First-principles data

V2O3F (space group Imma, #74) | r2SCAN+U | mean Bader basin volume (V): 7.5 Å³ | mean Bader basin volume (O): 12.1 Å³ | mean Bader basin volume (F): 11.7 Å³
MnCu8Ga2 (space group C2/m) | r²SCAN | mean Bader basin volume (Mn): 11.2 Å³ | mean Bader basin volume (Cu): 12.3 Å³ | mean Bader basin volume (Ga): 13.0 Å³
C14H14O3 (space group P-1, #2) | r2SCAN+rVV10 | mean Bader basin volume (C): 9.2 Å³ | mean Bader basin volume (H): 5.6 Å³ | mean Bader basin volume (O): 16.1 Å³
CeRhSn (space group P-62m, #189) | r²SCAN | mean Bader basin volume (Ce): 20.4 Å³ | mean Bader basin volume (Rh): 22.6 Å³ | mean Bader basin volume (Sn): 22.9 Å³